Simulation summary

Task: estimate the r2SCAN meta-GGA result for interphase-boundary diffusion of F along coincidence-matched Ir(111)/O-terminated α-quartz SiO2(0001) (periodic interface cell with 13:4 surface cells, 13.9° between the lattices, SiO2 strain -0.4% × -0.4%) (remark: this method missed its lab check; an idealized interface).
Answer: migration barrier of the F_Ir–V_Ir complex in the [-101] direction 3.16 eV and migration barrier of the F_Ir–V_Ir complex in the [1-21] direction 3.16 eV